Simulation summary

1. amorphous 5:1:6 indium-gallium-zinc oxide, O atom (neighbours Ga at 1.87 Å (which has 3 O), Zn at 1.92 Å (4 O), Zn at 2.04 Å (5 O), In at 2.43 Å (6 O); 2.78 Å from the defect) at an O vacancy holding one H (charge 0; as H on metal; the missing O was bonded to 1 In, 1 Ga and 1 Zn; nearest metals Zn at 1.7 Å, Ga at 1.8 Å, In at 2.3 Å, Zn at 3.4 Å and Zn at 3.5 Å): LAK on r²SCAN geometries (remark: not checked against measurements; a learned potential made the glass; it may ionize in a larger cell; this form is never the stable one in HSE06) contact hyperfine parameter for O-17 -37.9 MHz, smallest-magnitude principal value of the ¹⁷O hyperfine tensor -26.7 MHz, oxygen-17 principal hyperfine parameter A of intermediate magnitude -27.3 MHz, largest-magnitude ¹⁷O A-tensor principal component -59.6 MHz
2. amorphous 1:4:1 indium-gallium-zinc oxide, O atom (neighbours Ga at 1.99 Å (which has 4 O), Zn at 2.09 Å (4 O), In at 2.17 Å (5 O), Ga at 2.24 Å (6 O), In at 2.58 Å (5 O); 2.97 Å from the defect) at an O vacancy holding one H (charge 0; as H on metal; the missing O was bonded to 1 In, 1 Ga and 1 Zn; nearest metals In at 1.9 Å, Ga at 1.9 Å, Zn at 2.3 Å, Ga at 3.5 Å and Ga at 3.7 Å): LAK on r²SCAN geometries (remark: not checked against measurements; a learned potential made the glass; it may ionize in a larger cell; this form is never the stable one in HSE06) contact hyperfine parameter for O-17 -138 MHz, smallest-magnitude principal value of the ¹⁷O hyperfine tensor -127 MHz, oxygen-17 principal hyperfine parameter A of intermediate magnitude -128 MHz, largest-magnitude ¹⁷O A-tensor principal component -159 MHz
3. a-GaZnO (Ga:Zn = 5:1), O atom (neighbours Ga at 1.84 Å (which has 3 O), Ga at 1.87 Å (4 O), Ga at 1.94 Å (5 O); 2.93 Å from the defect) at an O vacancy with one H 2.5 Å away (charge 0; as H on metal; the missing O was bonded to 2 Ga and 1 Zn; the metals nearest to the vacant site are Ga at 1.7 Å, Ga at 1.8 Å, Zn at 2.4 Å, Ga at 2.9 Å and Ga at 3.1 Å): r2SCAN (remark: not checked against measurements; a learned potential made the glass; this form is never the stable one in HSE06) contact hyperfine parameter for O-17 -39.6 MHz, smallest-magnitude principal value of the ¹⁷O hyperfine tensor -27.8 MHz, oxygen-17 principal hyperfine parameter A of intermediate magnitude -28.0 MHz, largest-magnitude ¹⁷O A-tensor principal component -62.8 MHz
4. amorphous Ga2O3, O atom (neighbours Ga at 1.82 Å (which has 4 O), Ga at 1.85 Å (3 O), Ga at 2.18 Å (5 O); 2.17 Å from the defect) at an O vacancy with one H 3.4 Å away (charge 0; as H on metal; the missing O was bonded to 3 Ga; the metals nearest to the vacant site are Ga at 2.2 Å, Ga at 2.4 Å, Ga at 2.6 Å, Ga at 3.1 Å and Ga at 3.3 Å): HSE06 on r²SCAN geometries (remark: not checked against measurements; a learned potential made the glass; this form is never the stable one in HSE06) contact hyperfine parameter for O-17 -48.0 MHz, smallest-magnitude principal value of the ¹⁷O hyperfine tensor -37.3 MHz, oxygen-17 principal hyperfine parameter A of intermediate magnitude -38.2 MHz, largest-magnitude ¹⁷O A-tensor principal component -68.4 MHz
5. a-GaZnO (Ga:Zn = 2:1), O atom (neighbours Ga at 1.86 Å (which has 3 O), Ga at 1.87 Å (4 O), Ga at 2.06 Å (5 O); 2.69 Å from the defect) at an O vacancy with one H 3.6 Å away (charge 0; as H on metal; the missing O was bonded to 2 Ga and 1 Zn; the metals nearest to the vacant site are Ga at 1.6 Å, Ga at 1.8 Å, Zn at 2.1 Å, Ga at 3.2 Å and Ga at 3.3 Å): LAK on r²SCAN geometries (remark: not checked against measurements; a learned potential made the glass; this form is never the stable one in HSE06) contact hyperfine parameter for O-17 -53.3 MHz, smallest-magnitude principal value of the ¹⁷O hyperfine tensor -39.7 MHz, oxygen-17 principal hyperfine parameter A of intermediate magnitude -40.1 MHz, largest-magnitude ¹⁷O A-tensor principal component -80.1 MHz
6. a-GaZnO (Ga:Zn = 1:2), O atom (neighbours Ga at 1.84 Å (which has 4 O), Zn at 1.92 Å (3 O), Zn at 1.93 Å (4 O); 2.74 Å from the defect) at an O vacancy with one H 2.1 Å away (charge 0; as H on metal; the missing O was bonded to 1 Ga and 3 Zn; the metals nearest to the vacant site are Ga at 1.7 Å, Zn at 2.1 Å, Zn at 2.4 Å, Zn at 2.4 Å and Zn at 3.3 Å): HSE06 on r²SCAN geometries (remark: not checked against measurements; a learned potential made the glass; it may ionize in a larger cell; this form is never the stable one in HSE06) contact hyperfine parameter for O-17 -119 MHz, smallest-magnitude principal value of the ¹⁷O hyperfine tensor -110 MHz, oxygen-17 principal hyperfine parameter A of intermediate magnitude -110 MHz, largest-magnitude ¹⁷O A-tensor principal component -136 MHz
7. amorphous 4:2:3 indium-gallium-zinc oxide, O atom (neighbours In at 2.06 Å (which has 3 O), In at 2.15 Å (6 O), In at 2.18 Å (5 O), In at 2.23 Å (5 O); 4.28 Å from the defect) at an O vacancy holding one H (charge 0; as H on metal; the missing O was bonded to 2 In and 1 Zn; nearest metals Zn at 1.8 Å, In at 1.8 Å, In at 3.3 Å, Ga at 3.5 Å and In at 3.5 Å): r2SCAN (remark: not checked against measurements; a learned potential made the glass; it may ionize in a larger cell; this form is never the stable one in HSE06) contact hyperfine parameter for O-17 -81.0 MHz, smallest-magnitude principal value of the ¹⁷O hyperfine tensor -69.0 MHz, oxygen-17 principal hyperfine parameter A of intermediate magnitude -69.0 MHz, largest-magnitude ¹⁷O A-tensor principal component -104 MHz
8. amorphous 2:3:1 indium-gallium-zinc oxide, O atom (neighbours Ga at 1.81 Å (which has 3 O), Ga at 1.88 Å (4 O), Ga at 2.07 Å (4 O); 1.85 Å from the defect) at an O vacancy holding one H (charge 0; as H on metal; the missing O was bonded to 1 In and 2 Ga; nearest metals Ga at 1.7 Å, In at 2.2 Å, Ga at 2.4 Å, Ga at 3.4 Å and Ga at 3.8 Å): HSE06 on r²SCAN geometries (remark: not checked against measurements; a learned potential made the glass; this form is never the stable one in HSE06) contact hyperfine parameter for O-17 -54.4 MHz, smallest-magnitude principal value of the ¹⁷O hyperfine tensor -41.6 MHz, oxygen-17 principal hyperfine parameter A of intermediate magnitude -42.5 MHz, largest-magnitude ¹⁷O A-tensor principal component -79.0 MHz
9. amorphous In-Ga-Zn oxide (In:Ga:Zn = 2:1:1), O atom (neighbours Ga at 1.92 Å (which has 5 O), In at 2.06 Å (4 O), Zn at 2.07 Å (4 O), Zn at 2.08 Å (4 O); 3.68 Å from the defect) at an O vacancy holding one H (charge 0; as H on metal; the missing O was bonded to 3 In and 1 Zn; nearest metals In at 2.0 Å, In at 2.1 Å, In at 2.4 Å, Zn at 2.5 Å and Zn at 3.5 Å): r2SCAN (remark: not checked against measurements; a learned potential made the glass; it may ionize in a larger cell; this form is never the stable one in HSE06) contact hyperfine parameter for O-17 -44.4 MHz, smallest-magnitude principal value of the ¹⁷O hyperfine tensor -35.0 MHz, oxygen-17 principal hyperfine parameter A of intermediate magnitude -35.2 MHz, largest-magnitude ¹⁷O A-tensor principal component -63.1 MHz
10. amorphous 3:1:1 indium-gallium-zinc oxide, O atom (neighbours Ga at 1.96 Å (which has 3 O), In at 2.15 Å (4 O), In at 2.23 Å (5 O), In at 2.35 Å (6 O); 2.56 Å from the defect) at an O vacancy with one H 2.4 Å away (charge 0; as H on metal; the missing O was bonded to 3 In and 1 Ga; the metals nearest to the vacant site are Ga at 1.6 Å, In at 2.3 Å, In at 2.5 Å, In at 3.6 Å and Ga at 3.8 Å): HSE06 on r²SCAN geometries (remark: not checked against measurements; a learned potential made the glass; it may ionize in a larger cell; this form is never the stable one in HSE06) contact hyperfine parameter for O-17 -131 MHz, smallest-magnitude principal value of the ¹⁷O hyperfine tensor -119 MHz, oxygen-17 principal hyperfine parameter A of intermediate magnitude -119 MHz, largest-magnitude ¹⁷O A-tensor principal component -155 MHz
11. amorphous InGaZnO4, O atom (neighbours Zn at 1.95 Å (which has 5 O), Ga at 2.06 Å (5 O), In at 2.10 Å (5 O), In at 2.21 Å (6 O); 2.57 Å from the defect) at an O vacancy with one H 2.9 Å away (charge 0; as H on metal; the missing O was bonded to 3 In and 1 Ga; the metals nearest to the vacant site are In at 1.8 Å, In at 2.2 Å, Ga at 2.2 Å, In at 3.4 Å and In at 3.6 Å): HSE06 on r²SCAN geometries (remark: not checked against measurements; a learned potential made the glass; it may ionize in a larger cell; this form is never the stable one in HSE06) contact hyperfine parameter for O-17 -30.1 MHz, smallest-magnitude principal value of the ¹⁷O hyperfine tensor -20.0 MHz, oxygen-17 principal hyperfine parameter A of intermediate magnitude -20.5 MHz, largest-magnitude ¹⁷O A-tensor principal component -49.9 MHz
12. amorphous In-Ga-Zn oxide (In:Ga:Zn = 1:1:2), O atom (neighbours Ga at 1.82 Å (which has 3 O), Zn at 1.87 Å (4 O), Zn at 1.95 Å (4 O); 3.23 Å from the defect) at an O vacancy with one H 3.4 Å away (charge 0; as H on metal; the missing O was bonded to 1 Ga and 3 Zn; the metals nearest to the vacant site are Zn at 1.8 Å, Ga at 1.8 Å, Zn at 2.9 Å, Zn at 3.4 Å and Zn at 3.4 Å): LAK on r²SCAN geometries (remark: not checked against measurements; a learned potential made the glass; this form is never the stable one in HSE06) contact hyperfine parameter for O-17 -50.5 MHz, smallest-magnitude principal value of the ¹⁷O hyperfine tensor -33.1 MHz, oxygen-17 principal hyperfine parameter A of intermediate magnitude -33.9 MHz, largest-magnitude ¹⁷O A-tensor principal component -84.6 MHz
13. amorphous 3:1:2 indium-gallium-zinc oxide, O atom (neighbours Ga at 1.85 Å (which has 3 O), Zn at 1.95 Å (4 O), In at 2.08 Å (5 O); 3.04 Å from the defect) at an O vacancy with one H 2.2 Å away (charge 0; as H on metal; the missing O was bonded to 2 In and 1 Ga; the metals nearest to the vacant site are Ga at 1.7 Å, In at 2.0 Å, In at 2.4 Å, Ga at 3.4 Å and Zn at 3.5 Å): r2SCAN (remark: not checked against measurements; a learned potential made the glass; this form is never the stable one in HSE06) contact hyperfine parameter for O-17 -53.9 MHz, smallest-magnitude principal value of the ¹⁷O hyperfine tensor -44.8 MHz, oxygen-17 principal hyperfine parameter A of intermediate magnitude -45.3 MHz, largest-magnitude ¹⁷O A-tensor principal component -71.7 MHz